DFT results

[harmonic transition-state theory on optB88-vdW//rev-vdW-DF2] HCOOH* decomposition to CHOH* + O* over Ru(0001) in the presence of coadsorbed ethylcyclopentadienyl (EtCp) at 1.3 nm⁻², slab area 1.59 × 10⁻¹⁴ cm² per cell (remark: the same calculation in rev-vdW-DF2 missed its lab check on clean surfaces' barriers): log₁₀ of the forward rate constant kf (s⁻¹) at 200 °C = 5.7, log₁₀ of the forward rate constant kf (s⁻¹) at 300 °C = 6.8, log₁₀ of the forward rate constant kf (s⁻¹) at 400 °C = 7.6
[harmonic transition-state theory on r2SCAN+rVV10//rev-vdW-DF2] elementary step Mo(PF2)* + * → Mo* + PF2* on Mo(110) (remark: the same calculation in rev-vdW-DF2 missed its lab check on barriers; the saddle has no imaginary mode on a rigid slab): log₁₀ of the forward rate constant kf (s⁻¹) at 200 °C = 10.8, log₁₀ of the forward rate constant kf (s⁻¹) at 300 °C = 11.0, log₁₀ of the forward rate constant kf (s⁻¹) at 400 °C = 11.2, log10(k_rev/s⁻¹) at 300 °C, per site at unit coverages = 10.1